Computed values

Tetrakis(dimethylamido)hafnium adsorbed on a full inhibitor layer of butyltrihydroxysilane (bound by Si(nBu)(OH)3 + OH* → SiC4H11O3* + H2O; 4.2 per nm²), less one molecule per cell, on amorphous HfO2 with 6.7 OH per nm² (1.19 nm² cell) was studied in transition-state theory on optB88-vdW//r2SCAN+rVV10 (remark: not checked against measurements; one patch of a glass that a learned potential made; the reference layer relaxed to a lower form; with estimated vibrations), where its Arrhenius activation energy of molecular desorption at 250 °C equals 1.12 eV, its decadic logarithm of the molecular desorption rate constant in s⁻¹ at 150 °C equals 5.7, its decadic logarithm of the molecular desorption rate constant in s⁻¹ at 250 °C equals 8.3 and its decadic logarithm of the molecular desorption rate constant in s⁻¹ at 350 °C equals 10.0.